First-principles data

| Crystal | Space group | System | Functional | Remark | Result |
|---|---|---|---|---|---|
| a Si dangling bond (backed by three O) with added Br near the interface of SiO2 on Si0.75Ge0.25(110) strained to Si | - | 4.3 Å into the amorphous SiO2 from interface 2 | HSE06 hybrid DFT | one site in one model; the site was built around H, so may be tight; a lower structure may be missing; not checked against measurements | passivation reaction energy (negative if exothermic) exchanging atoms with Br2 molecules (Fermi level at mid-gap of Si0.75Ge0.25) -2.50 eV; passivation reaction energy (negative if exothermic) from HBr, releasing 1/2 H2 (Fermi level at mid-gap of Si0.75Ge0.25) -1.96 eV |
| clean W(110) | - | C atom (bonded to 2 H and C, and to 3 W of the surface; one of 2 alike) of intact adsorbed (2,4-dimethylpentadienyl)(ethylcyclopentadienyl)ruthenium, coverage 0.88 × 10¹⁴ cm⁻² | PBEsol ΔSCF on r2SCAN+rVV10 geometries | not checked against measurements; partly dissociated, with a bond stretched by over 18% | core-level C 1s binding-energy shift (relative to C bonded to 2 H, C and Ru in gaseous Ru(EtCp)(dmpd), after adding the adsorbate-free surface's work function) 0.35 eV |
| indium zinc oxide (amorphous, 5 In per 1 Zn) | - | O atom (bonded to 2 In and 2 Zn at 1.93 to 2.26 Å), melt-quench model no. 7, without defects | LAK on r2SCAN geometries | such values missed their lab check; a learned potential made the glass | quadrupole coupling C_Q of ¹⁷O -1.53 MHz |
| 4H-SiC | P63mc | Al on Si's site next to Sc on Si's site, 4H polytype, charge -1, spin 1/2, on the hexagonal site of Si and the quasi-cubic site of Si, about Cs symmetry, nucleus: Si with 4 C at 1.87 to 1.89 Å, 4.5 Å from the atom with the most spin, mean of 2 alike | DD-PBE0 on HSE06 geometries | - | net spin on the atom (in its Voronoi cell) 0.009 electrons |
| (100) face of β-ZrF4 | - | ligand transfer F* + In(CH3)3 → CH3* + InF(CH3)2, which hands CH3 to a top Zr atom (originally bonded to 6 F), surface unit cell of 1.54 nm² | ωB97M-V//r2SCAN+rVV10 | not checked against measurements | adsorption energy before reaction (negative if bound) -1.05 eV; reaction energy (from the separated reactants to the separated products) 1.10 eV; reaction energy (from the separated reactants to the adsorbed products, before desorption) -0.98 eV; desorption energy of the gaseous product 2.09 eV |
| Si2N2O | Cmc21 | C on N's site next to P on Si's site, charge -1, spin 1/2, about C1 symmetry, nucleus: P with 1 C at 1.71 Å, 1 O at 1.74 Å and 2 N at 1.74 to 1.86 Å, part of the defect and with the most spin | DD-PBE0 on HSE06 geometries | this charge is never the stable one | net spin on the atom (in its Voronoi cell) 0.459 electrons |
| SF6 adsorbate on a clean GaAs(110) substrate | - | coverage 0.74 per nm², reacted: split into SF3 (unbound) and 3 × F (on Ga), 3 S-F bonds opened | RPBE-D3//r2SCAN+rVV10 | the same calculation in r2SCAN+rVV10 missed its lab check; other products may be lower | reactive adsorption energy from the gas (negative if exothermic) -2.92 eV |
| antipolar orthorhombic (Pbca) Hf0.25Zr0.75O2 with Sc on 12.5% of the cation sites and compensating vacancies on 3.12% of the O sites | - | stress-free, one quasi-random Zr21Hf7Sc4O62 cell | r2SCAN+rVV10 | not checked against measurements | shortest edge of the pseudocubic cell 5.034 Å; middle edge of the pseudocubic cell 5.102 Å; longest edge of the pseudocubic cell 5.210 Å |
| gallium zinc oxide (amorphous, 1 Ga per 1 Zn) | - | Ga atom (bonded to 4 O; 3.35 Å from the defect) at an O vacancy (charge +2; the missing O was bonded to 2 Ga and 1 Zn; nearest metals Ga at 1.8 Å, Zn at 2.5 Å, Ga at 2.6 Å, Ga at 2.7 Å and Ga at 3.4 Å) | r2SCAN meta-GGA | not checked against measurements; a learned potential made the glass; includes a lasting rearrangement of the glass; without the cell's charged background, about 0.2 eV higher per unit of positive charge; with the core hole its sign may differ | initial-state Ga 1s binding-energy shift (relative to its element's mean in the defect-free film) 0.48 eV; initial-state Ga 1s binding-energy shift (relative to the same atom without the defect) 0.30 eV |
| α-cristobalite SiO2(101) surface with 4.9 single silanol groups per nm² | - | Ni atom (in C8H17N2Ni; bonded to 2 N, and to 2 O of the surface) of the adsorbed product of the step O-H* + Ni(iPr-amd)2 → O-Ni(iPr-amd)* + HiPr-amd (iPr-amd = N,N'-diisopropylacetamidinato), coverage 0.61 × 10¹⁴ cm⁻² | r2SCAN+rVV10 | the product may have lower forms | shortest bond length Ni-N 2.01 Å; longest bond length Ni-N 2.02 Å; shortest bond length Ni-O (to the surface) 1.85 Å; longest bond length Ni-O (to the surface) 2.11 Å; height above the adsorbate-free surface's top heavy atom 0.9 Å |
| amorphous Hf2Si2O5N2 | - | reaction Si-O + HCl → Si-Cl + H-O of one molecule with one Si-O bond, at one 1.62 Å bond picked as typical, with the attacked Si bonded to 4 O, and the leaving O to 1 Si and 2 Hf at angles of 125° and 126° to the bond, before the molecule comes | r2SCAN+rVV10 | a learned potential made the glass | Bader charge of the attacked Si 3.24 e; Bader charge of the leaving O -1.53 e |
| five-coordinate site of α-AlF3(01-12) | - | ligand transfer F* + BCl3 → Cl* + BFCl2, which hands Cl to a top Al atom (originally bonded to 5 F), surface unit cell of 1.92 nm² | HSE06-D3(BJ)//r2SCAN+rVV10 | not checked against measurements | energy of the most strongly bound state found (relative to the separated reactants) -1.35 eV |